Calculated properties

We ran DFT-r2SCAN on cubic Laves phase HoIr2 and found that its bulk modulus K is 220 GPa. We ran DFT-HSE06 on triclinic Ag4 O5 Ru1 [P-1, No. 2] and found that its volume is 14.2 Å³/atom. When orthorhombic Cu1 H1 K2 Mn2 Se4 [Aem2, No. 39] is calculated with DFT-r2SCAN, the shear modulus G is 13 GPa and the elastic modulus (E) is 33 GPa. When tetragonal Ni1 O5 Sr3 [P4/mmm, No. 123] is calculated with r2SCAN+U (remark: the magnetic order is undecided), the maximum atomic magnetic moment μ_max is 0.90 Bohr magnetons, the magnetic polarization J is 0.00 T, the abs((N_↑ − N_↓)/(N_↑ + N_↓)) at EF is 100 % and the energy change from FM to the most stable non-FM ordering is 0.0 meV per magnetic atom. When IrTaO5 [Pmma] is calculated with r2SCAN+rVV10, the magnetic moment per atom is 0.00 μB per atom. When tetragonal Al3 Co1 Cr4 [P4/mmm, No. 123] is calculated with DFT-r2SCAN, the maximum atomic magnetic moment μ_max is 2.42 Bohr magnetons, the magnetic polarization J is 0.00 T and the abs((N_↑ − N_↓)/(N_↑ + N_↓)) at EF is 83 %. We ran DFT-r2SCAN on tetragonal Au3 Fe3 Mo1 Sn1 Zn1 [P4/nmm, No. 129] (remark: the magnetic order is undecided) and found that its magnetic moment per atom is 0.00 μB per atom. We ran DFT-r2SCAN on orthorhombic Fe3 Si4 Y2 [Cmcm, No. 63] and found that its E_form is -0.59 eV per atom. We ran DFT-r2SCAN on the trigonal Al4 Cr4 Nb1 V3(11-20) surface [P-3m1, No. 164] and found that its surface energy per unit area is 2.11 J/m^2. When HfZr2N4 [Cmc21] is calculated with DFT-r2SCAN, the magnetic moment per atom is 0.00 μB per atom. We ran r2SCAN+rVV10 on orthorhombic Nd1 Te3 Ti1 [Pnma, No. 62] (remark: 4f moments left out; the magnetic order is undecided) and found that its maximum atomic magnetic moment μ_max is 0.82 Bohr magnetons, its magnetic polarization J is 0.08 T, its abs((N_↑ − N_↓)/(N_↑ + N_↓)) at EF is 59 % and its energy change from FM to the most stable non-FM ordering is 3 meV per magnetic atom. We ran DFT-r2SCAN on tetragonal Ba1 O1 Zn1 [I4/mmm, No. 139] and found that its E_form is -1.80 eV per atom. We ran r2SCAN+rVV10 on orthorhombic Mo2 P2 Sb3 [Pmm2, No. 25] and found that its total DOS at the Fermi energy is 0.49 per eV per atom. We ran DFT-r2SCAN on triclinic Ba1 Ga2 Mo1 S6 [P1, No. 1] (remark: the magnetic order is undecided) and found that its magnetic moment per atom is 0.01 μB per atom. When the trigonal Cd3 Te4 Tl2(01-11) surface [P-3m1, No. 164] is calculated with r2SCAN+rVV10, the surface energy per unit area is 0.30 J/m^2. We ran DFT-r2SCAN on tetragonal Fe2 Pt4 Re1 W1 [P4/mmm, No. 123] and found that its calculated density is 18.28 g/cm^3, its E_hull (compound itself excluded from the hull) is 179 meV/atom, its cohesive energy Ec is 6.09 eV per atom and its total DOS at the Fermi energy is 0.61 per eV per atom. When Co5Ni [P-62m] is calculated with DFT-r2SCAN, the E_form is 0.01 eV per atom. We ran PBEsol+DMFT at 600 K, paramagnetic on monoclinic Fe1 O6 Ru1 Sr2 [C2/m, No. 12] (double counting: following, kelvin: 600) and found that its Eg (DMFT, paramagnetic) is 0.8 eV, its max. long-lived local moment mz (DMFT, PM phase) is 4.60 Bohr magnetons and its largest equal-time local moment ⟨m_z²⟩^(1/2) from dynamical mean-field theory (DMFT) is 4.64 Bohr magnetons. When orthorhombic F6 Nb1 Zn1 [Cmmm, No. 65] is calculated with DFT-r2SCAN, the volume is 13.2 Å³/atom. We ran DFT-HSE06 on monoclinic Au3 F8 [P2_1/c, No. 14] and found that its calculated band gap is 2.70 eV. When orthorhombic chromium phosphide (CrP) [Pnma, No. 62] is calculated with DFT-r2SCAN, the calculated density is 4.95 g/cm^3, the E_hull (compound itself excluded from the hull) is -95 meV/atom, the cohesive energy Ec is 4.01 eV per atom and the total DOS at the Fermi energy is 0.21 per eV per atom. When it is measured, the density is 5.46 g/cm³ (MnP type, powder, direct density measurement). We ran r2SCAN+rVV10 on triclinic Bi1 F1 Sn2 [P1, No. 1] and found that its E_form is -0.90 eV per atom. When Y2MgRuO6 [P21/m] is calculated with DFT-r2SCAN (remark: the magnetic order is undecided), the magnetic moment per atom is 0.00 μB per atom. We ran DFT-r2SCAN on monoclinic Ca2 O5 Ru1 [P2_1/c, No. 14] and found that its E_form is -2.21 eV per atom. When the orthorhombic B3 Co1 Nb2 W1(131) surface [Cmcm, No. 63] is calculated with DFT-r2SCAN, the surface energy per unit area is 3.33 J/m^2. When trigonal Al2 Co1 Ga1 [P-3m1, No. 164] is calculated with DFT-r2SCAN, the magnetic moment per atom is 0.09 μB per atom. When orthorhombic La1 Nb2 O6 [Pnma, No. 62] (double counting: following, bands: pbesol, kelvin: 600) is calculated with PBEsol+DMFT at 600 K, the percentage of magnetic-ion-derived states at the poorer edge of the DMFT gap Eg, reported as 0 if Eg is zero or set by a wide band is 0.00 %. We ran r2SCAN+rVV10 on tetragonal Ge2 Se5 [I4/mcm, No. 140] and found that its volume is 25.1 Å³/atom. When orthorhombic Ga1 Si2 Zr1 [Pmma, No. 51] is calculated with DFT-r2SCAN, the volume is 17.7 Å³/atom. We ran DFT-r2SCAN on orthorhombic B1 Ga1 O5 Si1 [Cmcm, No. 63] and found that its magnetic moment per atom is 0.00 μB per atom. We ran r2SCAN+rVV10 on triclinic Hg1 O3 Re1 [P-1, No. 2] and found that its magnetic moment per atom is 0.02 μB per atom. When trigonal Co1 Ga1 S5 Ta1 [P-3m1, No. 164] is calculated with r2SCAN+rVV10, the calculated band gap is 0.00 eV.